We ran RPBE//rev-vdW-DF2 on Co(tmeda)Cl2 adsorbed on Si-terminated CoSi2(111) precovered with 2.7 N(CH3)2 per nm² (1.49 nm² cell, tmeda: tetramethylethylenediamine) (remark: the same calculation in rev-vdW-DF2 missed its lab check on clean surfaces; a bond is so stretched that an adsorbate may be little more than its pieces; includes a transfer of charge that depends on the cell, and is probably overstated) and found that its ΔE_ads (negative for stable adsorption) is 1.02 eV. We ran r2SCAN+rVV10 on O3 on the bare surface of amorphous Al2O3 (coverage 0.90 per nm², intact) (remark: not checked against measurements; one small patch, and a learned potential made the glass) and found that its binding energy to the surface (negative if bound) is -1.20 eV. When Rh(Me-amd)(CO)2 adsorbed on Rh(111) precovered with 11.4 Al per nm² (1.57 nm² cell, Me-amd: N,N'-dimethylacetamidinate) is calculated with rev-vdW-DF2 (remark: this method missed its lab check on clean surfaces; the surface itself rearranges; the layer rearranges into a higher form than its reference, and a lower one may exist; an adsorbed state may be short-lived; it may split as it lands; the layer has a lower arrangement that the search missed; the search may have missed a lower arrangement of the layer), the ΔE_ads (negative for stable adsorption) is -3.67 eV. When ZnEt2 adsorbed on bare NiO(100) (coverage 0.73 per nm², intact) is calculated with r2SCAN+rVV10 (remark: not checked against measurements; no Hubbard U), the binding energy to the surface (negative if bound) is -1.37 eV. We ran RPBE//rev-vdW-DF2 on O3 on EtCp-precovered Ir(111) (1.9 EtCp/nm²) (1.61 nm² cell) (remark: the same calculation in rev-vdW-DF2 missed its lab check on clean surfaces; includes a transfer of charge that depends on the cell, and is probably overstated; an adsorbed state may be short-lived; only a state on top of the layer, and a chemisorbed one may have been missed; it may split as it lands) and found that its ΔE_ads (negative for stable adsorption) is -0.43 eV. When WCl5 adsorption on chlorinated monoclinic HfO2(-111) bearing 2.3 μ1-Cl and 6.9 μ2-Cl per nm² (coverage 0.76 per nm², intact) is calculated with HSE06-D3//r2SCAN+rVV10 (remark: not checked against measurements), the binding energy to the surface (negative if bound) is -0.93 eV. When CH3 adsorbed on Ru(10-15) precovered with 1.2 dmpd per nm² (1.69 nm² cell, dmpd: 2,4-dimethylpentadienyl) is calculated with RPBE//rev-vdW-DF2 (remark: the same calculation in rev-vdW-DF2 missed its lab check on clean surfaces), the ΔE_ads (negative for stable adsorption) is -2.04 eV. When I* on Co/Si-terminated CoSi(100) with 3.4 CH2CHCH2* per nm² (1.17 nm² cell) is calculated with RPBE//rev-vdW-DF2 (remark: the same calculation in rev-vdW-DF2 missed its lab check on clean surfaces), the ΔE_ads (negative for stable adsorption) is -1.84 eV and the weakening of adsorption relative to the clean surface (positive if weaker) is 0.35 eV. We ran rev-vdW-DF2 on MoI4/Si-terminated Mo3Si(110) with an Cl precoverage of 7.4 nm⁻² (1.35 nm² cell) (remark: this method missed its lab check on clean surfaces; the layer rearranges into a higher form than its reference, and a lower one may exist) and found that its ΔE_ads (negative for stable adsorption) is -1.12 eV. We ran optB88-vdW//rev-vdW-DF2 on CH3NC(CH3)NCH2 adsorbate on NiAl(100), Al-terminated (remark: the same calculation in rev-vdW-DF2 missed its lab check) and found that its ΔE_ads (negative for stable adsorption) is -4.35 eV and its formation energy taking CH4(g), NH3(g) and H2(g) as reference states is 1.68 eV. We ran optB88-vdW//rev-vdW-DF2 on SiH3Cl adsorbed on Si-terminated TaSi2(10-12) precovered with 7.9 Br per nm² (1.53 nm² cell) (remark: the same calculation in rev-vdW-DF2 missed its lab check on clean surfaces; the surface itself rearranges; an adsorbed state may be short-lived; the layer has a lower arrangement that the search missed; may include a further rebuilding of the surface) and found that its ΔE_ads (negative for stable adsorption) is -0.35 eV. When Sc(acac)3 adsorbed on Al/Sc-terminated Al3Sc(111) precovered with 6.9 H per nm² (2.03 nm² cell, acac: acetylacetonate) is calculated with optB88-vdW//rev-vdW-DF2 (remark: the same calculation in rev-vdW-DF2 missed its lab check on clean surfaces; the search may have missed a lower arrangement of the layer), the ΔE_ads (negative for stable adsorption) is -2.52 eV and the weakening of adsorption relative to the clean surface (positive if weaker) is 0.62 eV. We ran r2SCAN+rVV10 on atomic nitrogen adsorbed on the Ge(100)-(2×1) surface with one SH and one H per dimer, all SH groups on the same side of the dimer row (coverage 0.78 per nm²) (remark: not checked against measurements; at best metastable, as a reacted form is lower in r2SCAN+rVV10; a bond of the surface opens) and found that its binding energy to the surface (negative if bound) is -3.34 eV and its binding energy relative to ½ N2 (negative = more stable than ½ N2) is 1.46 eV. When Ti(C6H6)2 on the Si-terminated TiSi2(111) slab (Strukturbericht C54, initial Cl adatom density 8.8 per nm²) (1.82 nm² cell) is calculated with rev-vdW-DF2 (remark: this method missed its lab check on clean surfaces; the surface itself rearranges; an adsorbed state may be short-lived; the layer has a lower arrangement that the search missed; may include a further rebuilding of the surface), the ΔE_ads (negative for stable adsorption) is -1.32 eV. When HCOOH adsorbed on Mo(321) precovered with 1.8 acac per nm² (1.67 nm² cell, acac: acetylacetonate) is calculated with rev-vdW-DF2 (remark: this method missed its lab check on clean surfaces; the layer has a lower arrangement that the search missed), the ΔE_ads (negative for stable adsorption) is -1.76 eV. We ran optB88-vdW//rev-vdW-DF2 on CH2CCH2 adsorbed on silicon-terminated NiSi2(111) after deposition of 2.6 at./nm² of silicon (1.15 nm² cell) (remark: the same calculation in rev-vdW-DF2 missed its lab check on clean surfaces; the surface itself rearranges) and found that its ΔE_ads (negative for stable adsorption) is -1.94 eV and its weakening of adsorption relative to the clean surface (positive if weaker) is 0.05 eV. When HF adsorbed on the F-precovered (11.7 nm⁻²), Al/Ir-terminated IrAl(110) surface (1.02 nm² cell) is calculated with optB88-vdW//rev-vdW-DF2 (remark: the same calculation in rev-vdW-DF2 missed its lab check on clean surfaces; the surface itself rearranges; the layer rearranges into a lower form than its reference; may include a further rebuilding of the surface), the ΔE_ads (negative for stable adsorption) is -0.67 eV and the weakening of adsorption relative to the clean surface (positive if weaker) is -0.38 eV. When CH4 adsorbed on Co(0001), with a full layer of H in fcc hollows (coverage 1.19 per nm², intact) is calculated with r2SCAN+rVV10 in VASP (remark: not checked against measurements), the binding energy to the surface (negative if bound) is -0.15 eV. When SiHCl3 adsorbed on the silicon-terminated (112) face of tetragonal MoSi2 already covered with 5.6 iodine atoms per square nanometer (1.24 nm² cell) is calculated with r2SCAN+rVV10//rev-vdW-DF2 (remark: the same calculation in rev-vdW-DF2 missed its lab check on clean surfaces; the surface itself rearranges; the search may have missed a lower arrangement of the layer), the ΔE_ads (negative for stable adsorption) is -0.53 eV and the weakening of adsorption relative to the clean surface (positive if weaker) is -0.12 eV. We ran RPBE//rev-vdW-DF2 on Si2Cl6 on the Ni/Si-terminated (111) surface of NiSi at an initial CH2CHCH2 coverage of 1.7 nm⁻² (1.16 nm² cell) (remark: the same calculation in rev-vdW-DF2 missed its lab check on clean surfaces) and found that its ΔE_ads (negative for stable adsorption) is 0.47 eV and its weakening of adsorption relative to the clean surface (positive if weaker) is 0.08 eV. We ran vdW-DF2 on CO2 adsorbed on bare Cu(100) (coverage 0.99 per nm², intact) (remark: the same calculation in r2SCAN+rVV10 missed its lab check) and found that its binding energy to the surface (negative if bound) is -0.15 eV. When CF4 on the clean wurtzite ZnO(10-10) surface (coverage 0.75 per nm², intact) is calculated with r2SCAN+rVV10 (remark: not checked against measurements), the binding energy to the surface (negative if bound) is -0.34 eV. When BCl3 adsorbed on fluorinated MgO(111), with 13.1 bridging F per nm² (coverage 1.09 per nm², intact) is calculated with RPBE-D3//r2SCAN+rVV10 (remark: not checked against measurements), the binding energy to the surface (negative if bound) is -0.34 eV. When adsorbed BCl3 on Si(111):F with every surface Si site bearing one F (coverage 0.87 per nm², intact) is calculated with RPBE-D3//r2SCAN+rVV10 (remark: not checked against measurements; an idealized termination; at best metastable, as a reacted form is lower in r2SCAN+rVV10), the binding energy to the surface (negative if bound) is -0.21 eV. When Ru(EtCp)2 adsorbed on GaN(0001), with OH on three in four of the top Ga atoms and H2O on the rest (coverage 0.95 per nm², intact) is calculated with RPBE-D3//r2SCAN+rVV10 (remark: not checked against measurements; the slab has an unscreened polarization field; the surface is metastable, as it has a lower form), the binding energy to the surface (negative if bound) is -0.76 eV. We ran r2SCAN+rVV10 on O3 adsorbed on As-S dimer-terminated GaAs(100)-(2×2) (coverage 0.78 per nm², intact) (remark: not checked against measurements; at best metastable, as a reacted form is lower in r2SCAN+rVV10) and found that its binding energy to the surface (negative if bound) is -1.60 eV. When iPrOH adsorbed on bare In0.5Ga0.5As(110) (coverage 0.69 per nm², intact) is calculated with r2SCAN+rVV10 (remark: this method missed its lab check; the alloy is an ordered stand-in), the binding energy to the surface (negative if bound) is -1.14 eV. When WF6 on the (101) surface of α-cristobalite SiO2 carrying 4.9 Si–H groups per nm² (coverage 0.61 per nm², intact) is calculated with ωB97M-V//r2SCAN+rVV10 (remark: not checked against measurements), the binding energy to the surface (negative if bound) is -0.27 eV. When SiCl3I on the Si/Ti-terminated (0001) surface of Ti5Si3 is calculated with optB88-vdW//rev-vdW-DF2 (remark: the same calculation in rev-vdW-DF2 missed its lab check; the program warned about an electronic state), the ΔE_ads (negative for stable adsorption) is -2.61 eV and the formation energy referenced to gas-phase HCl, SiH4, HI and H2 is -5.70 eV. We ran r2SCAN+rVV10 on CH4 adsorbed on amorphous Ta2O5 with 4.7 OH per nm² (coverage 0.79 per nm², intact) (remark: not checked against measurements; one small patch, and a learned potential made the glass; the surface is metastable, as it has a lower form) and found that its binding energy to the surface (negative if bound) is -0.26 eV. When MeOH adsorbed on β-Si3N4(10-10) with 4.5 NH2 and 4.5 NH per nm² (coverage 0.76 per nm², intact) is calculated with ωB97M-V//r2SCAN+rVV10 (remark: not checked against measurements), the binding energy to the surface (negative if bound) is -0.64 eV. We ran r2SCAN+rVV10 on Me3Ga adsorbed on adsorbate-free Nb(110) (coverage 0.81 per nm², intact) (remark: this method missed its lab check; at best metastable, as a reacted form is lower in r2SCAN+rVV10) and found that its binding energy to the surface (negative if bound) is -1.97 eV.